Formula & System & Theory & Remark & Mo 3d5/2 core-level binding energy relative to E$_F$ (calibrated against one experimental peak) [eV] & E$_B$(Mo 3d5/2) − E$_B$(substrate Mo 3d5/2) [eV] \\
\hline
bare Mo(110) surface & surface Mo atom (bonded to 10 Mo, and to C of the adsorbate; level with the adsorbate-free surface's top heavy atom) beside intact adsorbed CO2, adsorbed at an areal density of 0.89/nm² & RPBE ΔSCF on r2SCAN+rVV10 geometries & at best metastable, as a reacted form is lower & 227.60 & -0.29 \\